First-principles data

DFT-HSE06 predicts that SrPd3P [Pm] has a D(E) averaged from about 0.4 eV below to about 0.4 eV above EF of 0.294 states/eV per atom.